Calculated properties

- Re single atom on freestanding 1H-MoS2 (monolayer) with a 21.8° tilt grain boundary of 5-7 dislocation cores and Mo-Mo bonds, adsorption configuration, supercell of 120 atoms excluding the adatom: HSE06+rVV10 on r2SCAN+rVV10 geometries (remark: the cell has a second, opposite boundary) highest filled level relative to the vacuum (on the atom's side) -5.74 eV, lowest empty level relative to the vacuum (on the atom's side) -5.05 eV
- V single atom on freestanding 1H-MoS2 (monolayer) with a 21.8° tilt grain boundary of 5-7 dislocation cores and Mo-Mo bonds, adsorption configuration, supercell of 120 atoms excluding the adatom: HSE06+rVV10 on r2SCAN+rVV10 geometries (remark: the cell has a second, opposite boundary) highest filled level relative to the vacuum (on the atom's side) -5.74 eV, lowest empty level relative to the vacuum (on the atom's side) -5.00 eV
- one Ti atom on free-standing pristine monolayer GaS, where it lands, in a periodic sheet of 64 atoms: HSE06+rVV10 on r2SCAN+rVV10 geometries highest filled level relative to the vacuum (on the atom's side) -4.08 eV, lowest empty level relative to the vacuum (on the atom's side) -3.38 eV
- lone tantalum adatom on suspended monolayer 1H-WSe2 with one W vacancy and its entire first Se coordination shell of six atoms also vacant, adsorption configuration, supercell of 74 atoms excluding the adatom: HSE06+rVV10 on r2SCAN+rVV10 geometries highest filled level relative to the vacuum (on the atom's side) -5.43 eV, lowest empty level relative to the vacuum (on the atom's side) -5.13 eV
- one Na atom on free-standing monolayer 1T-HfS2 with two S vacancies, one in each face and as close as they can be, where it lands, in a periodic sheet of 46 atoms: r2SCAN+rVV10 highest filled level relative to the vacuum (on the atom's side) -4.35 eV, lowest empty level relative to the vacuum (on the atom's side) -4.23 eV
- Mn single atom on a free-standing 1H-MoSe2 monolayer with a single O-for-Se substitution in the top Se layer, landing site when arriving from above, periodic 81-atom sheet: HSE06+rVV10 on r2SCAN+rVV10 geometries highest filled level relative to the vacuum (on the atom's side) -4.53 eV, lowest empty level relative to the vacuum (on the atom's side) -3.85 eV
- one Ca atom on free-standing monolayer 1H-MoS2 with two neighbouring S vacancies in the upper face, where it lands from above, in a periodic sheet of 79 atoms: HSE06+rVV10 on r2SCAN+rVV10 geometries highest filled level relative to the vacuum (on the atom's side) -5.12 eV, lowest empty level relative to the vacuum (on the atom's side) -4.09 eV
- Ag adatom on freestanding h-BN monolayer with a B vacancy, biaxially stretched by 6%, adsorption configuration, supercell of 71 atoms excluding the adatom: r2SCAN+rVV10 highest filled level relative to the vacuum (on the atom's side) -5.99 eV, lowest empty level relative to the vacuum (on the atom's side) -4.55 eV